First-principles data

| Formula | Symmetry | Functional | N(EF) including spin-orbit coupling [per eV per atom] | Cohesive energy with SOC [eV atom⁻¹] |
|---|---|---|---|---|
| TaW | Cm | r2SCAN | 0.67 | 7.65 |